First-principles data

crystal	space group	case	method	remark	result
gas-phase reaction SbMe3 + NH3 → SbMe2(NH2) + CH4	-	-	ωB97M(2)//PBE0-D3(BJ)	not checked against measurements; the barrier from the reactants' complex may be much higher	one-step activation enthalpy at 298 K relative to the separated reactants 198.9 kJ mol⁻¹
underdense amorphous InGaZnO4 of density 5.53 g/cm³	-	Zn atom (bonded to 4 O; 2.89 Å from the defect) at interstitial H (charge -1; as a hydroxyl; nearest metals Ga at 2.4 Å, In at 2.8 Å, In at 2.8 Å, Ga at 2.9 Å and Zn at 2.9 Å)	r2SCAN meta-GGA	such values missed their lab check; a learned potential made the glass; it may ionize in a larger cell; metals trap two of the electrons, and in HSE06 such forms are almost never as stable as charge +1; includes a lasting rearrangement of the glass; the sign means little, as η is near 1	⁶⁷Zn quadrupolar coupling constant C_Q 18.6 MHz; electric field gradient asymmetry parameter 0.93
bare TiN(100)	-	HfCl4 adsorbed, 1.16 nm² cell	r2SCAN+rVV10	-	supercell dipole moment change due to adsorption, positive when the positive end points to the vacuum -0.60 e Å; change in work function upon adsorption 0.88 eV; shift in the adsorption energy due to zero-point vibrations 0.04 eV; adsorption entropy from harmonic vibrational frequencies at 250 °C and 1 bar -200 J/(mol K)
NiSi2	Fm-3m	free-standing 3.11 nm thick (111) film, 30 atomic layers, both faces Si-terminated and cut 0.78 Å above the next Ni layer, 300 K, current along [1-21]	r2SCAN meta-GGA	not checked against measurements	ballistic-limit G/W (chemical potential shift Δμ = -0.2 eV) 16.1 G₀/nm; ballistic-limit G/W (chemical potential shift Δμ = -0.1 eV) 17.7 G₀/nm; ballistic-limit G/W (chemical potential shift Δμ = +0.1 eV) 19.5 G₀/nm; ballistic-limit G/W (chemical potential shift Δμ = +0.2 eV) 20.8 G₀/nm
amorphous phase of In-Ga-Zn-O with 1:3:6 cation stoichiometry	-	O atom (bonded to 1 In, 1 Ga and 1 Zn at 1.82 to 2.16 Å), undefected host, quenched structure no. 1	LAK on r2SCAN geometries	such values missed their lab check; a learned potential made the glass	¹⁷O quadrupole coupling constant (C_Q) 4.00 MHz
polar orthorhombic ZrO2 (space group 29) with cation-site Gd at 6.25% and compensating O vacancies on 1.56% of the O sublattice	-	biaxially strained (0%) (111) film, single Zr30Gd2O63 SQS, coherent polarization reversal by exchange of the polar and nonpolar spacer layers	DFT-LDA	not checked against measurements	activation barrier for ferroelectric switching 17.5 meV per formula unit; E_reversed − E_initial (dopants fixed in place) 8.2 meV per formula unit; half of the polarisation reversal 2P_s along the c-axis 49.5 μC/cm²
gaseous InFCl2	-	name: dichlorofluoroindium	binary-encounter-Bethe (BEB) theory on Hartree-Fock orbitals with an ωB97M-V threshold	not checked against measurements	total ionization cross section at an incident electron energy of 200 eV 8.29 Å²; total ionization cross section at an incident electron energy of 500 eV 5.15 Å²; total ionization cross section at an incident electron energy of 1000 eV 3.20 Å²
gaseous YMe3	-	name: trimethylyttrium	ωB97X-D3(BJ)	-	Y–C distance (center to ligand) 2.348 Å; smallest C–Y–C valence angle 114 deg; max. bond angle C-Y-C 115 deg